First-principles data

glassy InGaZnO₄, O atom (bonded to 2 In and 1 Ga at 1.83 to 2.11 Å), defect-free, melt-quenched sample 1 / r2SCAN with semicore states (remark: such values missed their lab check; a learned potential made the glass) / quadrupole coupling C_Q of ¹⁷O: 5.64 MHz
amorphous mixed oxide of indium, gallium and zinc in the atomic proportions 3:1:1, O atom (bonded to 3 In and 1 Zn; 3.75 Å from the defect) at an O vacancy (charge 0; the missing O was bonded to 3 In and 1 Ga; nearest metals In at 2.1 Å, In at 2.1 Å, Ga at 2.2 Å, In at 2.4 Å and In at 2.6 Å) / r2SCAN (remark: such values missed their lab check; a learned potential made the glass; it may ionize in a larger cell) / quadrupole coupling C_Q of ¹⁷O: 2.30 MHz / field-gradient asymmetry η: 0.73